rhombohedral perovskite lanthanum aluminate, Pd interstitial (Pd_i) / DD-RSH-CAM (remark: a lower state may be missing; this method missed its lab check on levels) / emission linewidth at 300 K for hole capture by the +1 charge state 0.79 eV
ordered Mg0.75Cd0.25Te [P-43m, no. 215], W replacing Cd (W_Cd), alloy with ordered site occupancies / DFT-HSE06 / emission linewidth at 300 K for hole capture by the 0 charge state 0.31 eV
ordered Mg0.125Zn0.875Se [F-43m, no. 216], Ru replacing Mg (Ru_Mg), alloy with ordered site occupancies / DD-RSH-CAM / emission linewidth at 300 K for hole capture by the -1 charge state 0.24 eV
ZrSiO4 [I41/amd], W on Zr's site / DFT-HSE06 / 300 K emission peak width (FWHM) for capture of a CBM electron by the +2 charge state 0.74 eV
HfZrO4 [Cmmm], Ag on Hf's site / DD-RSH-CAM / 300 K emission peak width (FWHM) for capture of a CBM electron by the -2 charge state 0.76 eV
ordered In0.25Al0.75As [P-43m, no. 215], Ta replacing Al (Ta_Al), alloy with ordered site occupancies / DD-RSH-CAM / 300 K emission peak width (FWHM) for capture of a CBM electron by the +1 charge state 0.20 eV
tetragonal hafnium oxide, Co interstitial (Co_i) / DFT-HSE06 (remark: a lower state may be missing; this method missed its lab check on levels) / emission linewidth at 300 K for hole capture by the +1 charge state 0.65 eV
gamma-indium monoselenide [R3m, no. 160], Cr interstitial (Cr_i) / DFT-HSE06 (remark: a lower state may be missing; this method missed its lab check on levels) / 300 K emission peak width (FWHM) for capture of a CBM electron by the +2 charge state 0.22 eV
MgZnSe2 [P-4m2], Ni on Mg's site, an ordered alloy / DFT-HSE06 (remark: this method missed its lab check on levels) / emission linewidth at 300 K for hole capture by the -1 charge state 0.28 eV
zinc-blende ZnS [F-43m, no. 216], Ni interstitial (Ni_i) / DD-RSH-CAM (remark: a lower state may be missing; this method missed its lab check on levels) / 300 K emission peak width (FWHM) for capture of a CBM electron by the +2 charge state 0.37 eV
Zn4SeS3 [P-43m], Ag on Zn's site, an ordered alloy / DFT-HSE06 / 300 K emission peak width (FWHM) for capture of a CBM electron by the 0 charge state 0.28 eV
luzonite Ga3AlAs4 [P-43m], interstitial Pt, an ordered alloy / DD-RSH-CAM (remark: a lower state may be missing; this method missed its lab check on levels) / 300 K emission peak width (FWHM) for capture of a CBM electron by the +1 charge state 0.24 eV
ordered In0.5Al0.5P [P-4m2, no. 115], Co interstitial (Co_i) / DFT-HSE06 (remark: a lower state may be missing; this method missed its lab check on levels) / emission linewidth at 300 K for hole capture by the 0 charge state 0.30 eV